DFT results

compound & case & method & remark & result \\
\hline
InGaZnO$_{4}$ (amorphous) & In atom (bonded to 6 O; 3.50 Å from the defect) at an O vacancy (charge 0; the missing O was bonded to 2 In and 2 Zn; nearest metals In at 1.7 Å, Zn at 1.8 Å, In at 2.4 Å, Ga at 3.0 Å and Zn at 3.5 Å) & HSE06 on r2SCAN geometries & such values missed their lab check, which had only other elements; a learned potential made the glass; includes a lasting rearrangement of the glass & ¹¹⁵In NMR quadrupolar coupling parameter C_Q 278 MHz \\
amorphous In-Ga-Zn oxide (In:Ga:Zn = 4:1:1) & In atom (bonded to 4 O; to 6 O without the defect; 2.98 Å from the defect) at an O vacancy holding two H (charge 0; as two H on metals; the missing O was bonded to 3 In and 1 Zn; nearest metals In at 2.1 Å, In at 2.1 Å, In at 2.1 Å, In at 3.3 Å and In at 3.8 Å) & r²SCAN & such values missed their lab check, which had only other elements; a learned potential made the glass; includes a lasting rearrangement of the glass; the sign means little, as η is near 1 & ¹¹⁵In NMR quadrupolar coupling parameter C_Q -297 MHz; η (EFG) 0.93 \\
amorphous phase of In-Ga-Zn-O with 2:1:1 cation stoichiometry & In atom (bonded to 5 O at 2.02 to 2.22 Å), defect-free, melt-quenched sample 6 & HSE06 on r2SCAN geometries & such values missed their lab check, which had only other elements; a learned potential made the glass & ¹¹⁵In NMR quadrupolar coupling parameter C_Q 328 MHz \\
amorphous phase of In-Ga-Zn-O with 10:1:1 cation stoichiometry & In atom (bonded to 6 O; 2.88 Å from the defect) at interstitial H (charge -1; as H on metal; nearest metals In at 1.9 Å, In at 2.3 Å, In at 2.9 Å, Ga at 3.1 Å and Ga at 3.4 Å) & r²SCAN & such values missed their lab check, which had only other elements; a learned potential made the glass; usually not the lowest form at this charge & ¹¹⁵In NMR quadrupolar coupling parameter C_Q 211 MHz; η (EFG) 0.53 \\